{"compound": "Na2MnSnSe4", "space_group": "#82", "method": "r2SCAN+rVV10", "distance to the convex hull [meV/atom]": 36, "E_coh [eV per atom]": 3.41, "density ρ [g/cm3]": 3.96, "formation energy with SOC [eV per atom]": -0.907}
{"compound": "Mg2CuIn8", "space_group": "P4/mmm", "method": "DFT (r2SCAN)", "bulk resistivity times mean free path along the axis where the product is largest [×10⁻¹⁶ Ω m²]": 10.3}
{"compound": "Sc2SnN", "space_group": "R-3m", "method": "DFT (r2SCAN)", "shear modulus G [GPa]": 75.2, "Young's modulus E [GPa]": 185, "Poisson ratio": 0.23, "density ρ [g/cm3]": 5.44, "bulk modulus B [GPa]": 116, "universal anisotropic index": 0.24}
{"compound": "monoclinic WO2", "method": "r2SCAN+U", "W 5d orbital occupancy per atom": 3.6, "occupied W 5d band center relative to the valence band maximum [eV]": -4.28, "O 2p orbital occupancy per atom": 4.9, "occupied O 2p band center relative to the valence band maximum [eV]": -5.28}
{"compound": "Ti2Cu3Si", "space_group": "#194", "method": "DFT (r2SCAN)", "free-carrier plasma frequency [eV]": 3.36, "Fermi velocity v_F (rms) [×10⁵ m/s]": 3.68, "ρ_0 × λ [×10⁻¹⁶ Ω m²]": 16.7, "smallest intraband plasma frequency [eV]": 3.10, "highest plasma frequency ω_p in any direction [eV]": 3.82, "ρλ product along the best axis [×10⁻¹⁶ Ω m²]": 12.7}
{"compound": "C8H17NO2", "space_group": "#4", "method": "r2SCAN+rVV10", "energy offset between the first and second valence bands [eV]": 0.00}
{"compound": "VP", "space_group": "#62", "method": "DFT (r2SCAN)", "free-carrier plasma frequency [eV]": 1.95, "Fermi velocity v_F (rms) [×10⁵ m/s]": 2.36, "ρ_0 × λ [×10⁻¹⁶ Ω m²]": 31.8, "smallest intraband plasma frequency [eV]": 1.63, "highest plasma frequency ω_p in any direction [eV]": 2.24, "ρλ product along the best axis [×10⁻¹⁶ Ω m²]": 25.0}
{"compound": "CuIn2Se3S", "space_group": "#1", "method": "r2SCAN+rVV10", "nearest-neighbour Cu–S distance [Å]": 2.26, "nearest-neighbour Cu–Se distance [Å]": 2.39, "nearest-neighbour In–S distance [Å]": 2.48}
{"compound": "ScHf6Zr", "space_group": "Amm2", "method": "DFT (r2SCAN)", "zz component of the Sc electric-field-gradient tensor in its principal axis system [×10²¹ V/m²]": 2.42, "η_Q(Sc)": 0.02, "magnitude of the Sc quadrupole coupling constant [MHz]": 12.9, "highest ν_NQR(Sc) [MHz]": 2.76, "zz component of the Zr electric-field-gradient tensor in its principal axis system [×10²¹ V/m²]": 6.77, "η_Q(Zr)": 0.19}
{"compound": "Mn2V2O7", "space_group": "#14", "observed": "Mn2V2O7 (phase not stated): smallest direct gap = 1.75 eV (film, optical direct transition)", "method": "hybrid DFT (HSE06)", "calculated minimum direct energy gap [eV]": 2.69}
{"compound": "K5AmO5", "space_group": "C2/m", "method": "DFT (r2SCAN)", "formation energy per atom [eV per atom]": -1.8}
{"compound": "Ta5Rh", "space_group": "C2/m", "method": "DFT (r2SCAN)", "interband contribution to ε_2 at 0.5 eV": 76, "interband contribution to ε_2 at 0.75 eV": 53, "interband contribution to ε_2 at 1 eV": 46, "interband contribution to ε_2 at 1.25 eV": 44, "interband contribution to ε_2 at 1.5 eV": 38, "interband contribution to ε_2 at 2 eV": 29}
{"compound": "CsMg4BiSb2", "space_group": "P4/mmm", "method": "hybrid DFT (HSE06)", "calculated minimum direct energy gap [eV]": 1.57, "calculated electronic band gap E_g with SOC included [eV]": 0.88, "calculated minimum direct band gap with spin-orbit coupling [eV]": 1.25}
{"compound": "Sr2Pt3InSi4", "space_group": "P-4m2", "method": "DFT (r2SCAN)", "magnitude of the In quadrupole coupling constant [MHz]": 163, "highest ν_NQR(In) [MHz]": 27.2}
{"compound": "KTlReBr6", "space_group": "#163", "method": "r2SCAN+rVV10", "m_e* [m_0]": 7.30}
{"compound": "K2AgPbF8", "space_group": "#2", "method": "DFT (r2SCAN)", "m_e* [m_0]": 8.70}
{"compound": "Mg4PdGa3", "space_group": "#25", "method": "DFT (r2SCAN)", "density of states at the Fermi level [per eV per atom]": 0.30}
{"compound": "Np2Co2In", "space_group": "#127", "method": "DFT (r2SCAN)", "mean atoms-in-molecules (AIM) basin volume for Np [Å³]": 20.8, "mean atoms-in-molecules (AIM) basin volume for Co [Å³]": 16.3, "mean atoms-in-molecules (AIM) basin volume for In [Å³]": 22.6}
{"compound": "C11H11ClFeSi", "space_group": "#9", "method": "r2SCAN+rVV10", "formation energy per atom [eV per atom]": 0.0}
{"compound": "LaCu2Al2", "space_group": "#139", "method": "DFT (r2SCAN)", "free-carrier plasma frequency [eV]": 5.16, "Fermi velocity v_F (rms) [×10⁵ m/s]": 5.78, "ρ_0 × λ [×10⁻¹⁶ Ω m²]": 11.3, "smallest intraband plasma frequency [eV]": 4.14, "highest plasma frequency ω_p in any direction [eV]": 5.60, "ρλ product along the best axis [×10⁻¹⁶ Ω m²]": 9.60}
{"compound": "Mg3CuAu6", "space_group": "P21/m", "method": "DFT (r2SCAN)", "cell volume per atom [Å^3/atom]": 17}
{"compound": "CuAgZn6", "space_group": "#25", "method": "DFT (r2SCAN)", "bulk resistivity times mean free path along the axis where the product is largest [×10⁻¹⁶ Ω m²]": 11.0}
{"compound": "U3NbSb5", "space_group": "#193", "method": "r2SCAN+rVV10", "cell volume per atom [Å^3/atom]": 25}
{"compound": "YCoPdGe2", "space_group": "#119", "method": "DFT (r2SCAN)", "free-carrier plasma frequency [eV]": 3.53, "Fermi velocity v_F (rms) [×10⁵ m/s]": 4.72, "ρ_0 × λ [×10⁻¹⁶ Ω m²]": 19.4, "smallest intraband plasma frequency [eV]": 2.87, "highest plasma frequency ω_p in any direction [eV]": 4.58, "ρλ product along the best axis [×10⁻¹⁶ Ω m²]": 12.3}
{"compound": "RbKNaBi", "space_group": "#186", "method": "hybrid DFT (HSE06)", "calculated minimum direct energy gap [eV]": 0.39, "calculated electronic band gap E_g with SOC included [eV]": 0.00}
{"compound": "C8H20I4N2O2Pb", "space_group": "#15", "method": "DFT (r2SCAN)", "r²SCAN energy gap without spin-orbit interaction [eV]": 2.26}
{"compound": "K2InTiBr6", "space_group": "#2", "method": "hybrid DFT (HSE06)", "calculated minimum direct energy gap [eV]": 2.36}
{"compound": "W2IrPt", "space_group": "Pmmm", "method": "DFT (r2SCAN)", "shortest W–W bond length [Å]": 2.64, "shortest Ir–Ir bond length [Å]": 2.74, "shortest Pt–Pt bond length [Å]": 2.74}
{"compound": "Ba4FeRuO8", "space_group": "#65", "method": "r2SCAN+U", "m_e* [m_0]": 3.20}
{"compound": "Co4SnS8", "space_group": "#216", "method": "DFT (r2SCAN)", "net magnetic moment μ [μB/atom]": 0.0}
{"compound": "ZrCoAl3", "space_group": "#62", "method": "DFT (r2SCAN)", "cell volume per atom [Å^3/atom]": 16}
{"compound": "La3Al2RhO9", "space_group": "P-3m1", "method": "DFT (r2SCAN)", "zz component of the Al electric-field-gradient tensor in its principal axis system [×10²¹ V/m²]": 0.094, "η_Q(Al)": 0.00, "magnitude of the Al quadrupole coupling constant [MHz]": 0.335, "highest ν_NQR(Al) [MHz]": 0.100, "zz component of the Rh electric-field-gradient tensor in its principal axis system [×10²¹ V/m²]": 0.47, "η_Q(Rh)": 0.00}